First-principles data

1. SrTiO<sub>3</sub> (perovskite), (111) film, +1% epitaxial strain, Cc phase: r2SCAN+rVV10 (remark: not checked against measurements) strain energy relative to the unstrained cell 12.3 meV per formula unit, average in-plane stress (tensile positive) 3.3 GPa
2. rutile modification of TiO<sub>2</sub>, (110) film at -0.5% biaxial strain, space group Cmmm: DFT (LDA) (remark: not checked against measurements) strain energy relative to the unstrained cell 3.0 meV per formula unit, average in-plane stress (tensile positive) -3.3 GPa